Crystal; Space group; System; Functional; Theoretical lowest direct band-gap energy E_dir [eV]
FeSbTe; P2₁/c; uniaxial strain ε = +1.5% along [100]; DFT (PBEsol); 0.400